Formula & Space group & Case & Method & Remark & Result \\
\hline
the reaction Ru(PhEt)(chd)* → Ru(PhEt)* + chd* on Ru(0001) & - & PhEt: ethylbenzene, chd: 1,3-cyclohexadiene & rev-vdW-DF2 & this method missed its lab check; the path may rise further; only an estimate, as no saddle converged & activation energy from the adsorbed reactant 1.75 eV; transition-state energy relative to the gas-phase reactant -0.19 eV \\
M-phase (P21/c) HfO2 (-111) film with 8 layers of metal ions and vacuum on both sides & - & exchange of one O for 2 F on both faces, 4 per face per 44 Å² cell & r2SCAN+rVV10 & the same calculation in HSE06 missed its lab check; the k-mesh can miss a band edge & ionization energy (IE) from the bulk VBM to the mean vacuum level of the two faces 9.98 eV \\
an isolated pair of neutral Na and K atoms & - & lowest electronic state found, spin-unrestricted & scalar-relativistic ωB97M-V & unlike r2SCAN's & 2M_S at R = 0.7 Å 0.00 \\
cubic Y2O3 & Ia-3 & interstitial H, charge 0, spin 1/2, about C3 symmetry, nucleus: Y with 6 O at 2.25 to 2.32 Å, 4.14 Å from the atom with the most spin, mean of 3 alike & r2SCAN on HSE06 geometries & this charge is never the stable one & site spin magnetisation (Voronoi-cell integration) 0.000 electrons \\